formula & case & functional & remark & result \\
\hline
gas-phase reaction SiH3(NSi2H6) + NH3 → SiH3(NH2) + disilazane & NSi2H6: disilylamido & ωB97M-V//PBE0-D3(BJ) & not checked against measurements; the barrier from the reactants' complex may be much higher & single-step enthalpy barrier at 298 K from separated reactants 119.2 kJ mol⁻¹; one-step free-energy barrier at T = 298 K and p = 1 bar, measured from the isolated reactants 165 kJ mol⁻¹; one-step free-energy barrier at T = 500 K and p = 1 bar, measured from the isolated reactants 196 kJ mol⁻¹; one-step free-energy barrier at T = 700 K and p = 1 bar, measured from the isolated reactants 227 kJ mol⁻¹ \\
the gas-phase reaction AlMe2(OiPr) + H2O → AlMe2(OH) + iPrOH & - & ωB97M(2)//PBE0-D3(BJ) & not checked against measurements; the saddle lies below the separated products; the reactants first form a complex; the barrier from the reactants' complex may be much higher & single-step enthalpy barrier at 298 K from separated reactants -53.8 kJ mol⁻¹ \\
gas-phase reaction SnH3(NEt2) → SnH4 + EtN=CHMe & - & CCSD(T)//PBE0-D3(BJ) & not checked against measurements & Δ‡H at 298 K (one step) 250.8 kJ mol⁻¹ \\
gas-phase reaction SiBr4 + HF → SiFBr3 + HBr & - & PBE0-D3(BJ) & not checked against measurements; the barrier from the reactants' complex may be much higher & single-step enthalpy barrier at 298 K from separated reactants 120.4 kJ mol⁻¹; ΔS$_{act}$ at 298 K, 1 bar (one step, reactants at infinite separation) -122 J/(mol K) \\
gas-phase reaction Ni(CH2CHCH2)Cp → NiHCp + CH2CCH2 & - & rev-vdW-DF2//PBE0-D3(BJ) & the same calculation in ωB97M-V missed its lab check on main-group barriers; the saddle lies below the separated products; a bond opens before this saddle, over an unknown barrier; the products need a change of spin & one-step enthalpy of activation, 298 K 123.4 kJ mol⁻¹ \\
the gas-phase reaction GaMe2(NHtBu) → GaMe2(NH2) + Me2C=CH2 & - & PBE0-D3(BJ) & not checked against measurements & Δ‡H at 298 K (one step) 281.2 kJ mol⁻¹; entropy of activation at 298 K and 1 bar (one step) 7 J/(mol K) \\
gas-phase reaction Ru(cyclo[CHCHCHCHN])(EtCp) + SiH(NH2)3 → RuH(cyclo[CHCHCHCHN]) + Si(NH2)3(cyclo[C(CH2CH3)CHCHCHCH]) & second reactant: a molecular model of a hydride on nitride; surface modeled: silicon nitride & PW6B95-D3(BJ)//ωB97X-D3(BJ) & not checked against measurements; the saddle lies below the separated products; another of the model's groups binds in the highest saddle, which may lie too low & activation enthalpy at 298 K relative to the separated reactants on the singlet surface 204.3 kJ mol⁻¹ \\
gas-phase reaction Sc(N(CH3)2)3 → ScH(N(CH3)2)2 + CH3NCH2 & - & ωB97M(2)//PBE0-D3(BJ) & the same calculation in ωB97M-V missed its lab check on main-group barriers; the saddle lies below the separated products & one-step enthalpy of activation, 298 K 112.2 kJ mol⁻¹ \\
gas-phase protolysis Ir(C2H4)2Cp + HI → Ir(C2H4)2I + CpH & - & PBE0-D3(BJ)//ωB97X-D3(BJ) & the same calculation in ωB97M-V missed its lab check on activation energies; the saddle lies below the separated products & activation enthalpy at 298 K relative to the separated reactants on the singlet surface 87.9 kJ mol⁻¹ \\
the gas-phase reaction WO2(OiPr)2 → WO2(OH)(OiPr) + propene & - & ωB97M(2)//PBE0-D3(BJ) & not checked against measurements & Δ‡H at 298 K (one step) 211.8 kJ mol⁻¹ \\
gas-phase reaction P(NEt2)3 + H2O → P(NEt2)2(OH) + HNEt2 & - & r2SCAN-D4//PBE0-D3(BJ) & not checked against measurements; the barrier from the reactants' complex may be much higher & single-step enthalpy barrier at 298 K from separated reactants 109.0 kJ mol⁻¹ \\
the gas-phase reaction Hf(nBu)(NMe2)3 → HfH(NMe2)3 + C4H8 & C4H8: 1-butene & r2SCAN-D4//PBE0-D3(BJ) & not checked against measurements & Δ‡H at 298 K (one step) 124.5 kJ mol⁻¹ \\